Computed values

Task: estimate the r2SCAN result for Ni-for-Ti substitution at the (131) twin interface in TiSi2 with the C54 structure (Ti-site substitution at a distance of 1.0 Å from the boundary plane, 0.73 nm² per solute atom, lattice parameters ordered a < b < c) (remark: not checked against measurements).
Answer: segregation energy relative to a substitutional site in bulk TiSi2 (negative = favorable segregation) -0.74 eV

Task: estimate the r2SCAN result for Co replacing Si at the Si-terminated 3C-SiC(111)/C54 TiSi2(001) coincidence interface (on Si site 1.1 Å from the interface plane, solute coverage 1 atom/0.59 nm², coincidence of 3:7 surface cells, twist angle 10.7°, in-plane strain in SiC of 1.6% and 1%, axes ordered a < b < c) (remark: not checked against measurements; an idealized interface, with no sites tried inside the SiC).
Answer: segregation energy relative to a substitutional site in bulk TiSi2 (negative = favorable segregation) -1.68 eV

Q: What does r2SCAN give for W substituting for Ti at the coherent interface of C54 TiSi2(001) with O-terminated α-quartz SiO2(0001) (substituting on the most open Ti site, one solute atom per 0.59 nm², matched at 1:1 surface cells, rotated by 0.1°, SiO2 strained by -2.9% and -3.4%, with a the shortest axis and c the longest) (remark: not checked against measurements; an idealized interface, with no sites tried inside the SiO2)?
A: The segregation energy relative to a substitutional site in bulk TiSi2 (negative = favorable segregation) is 0.66 eV.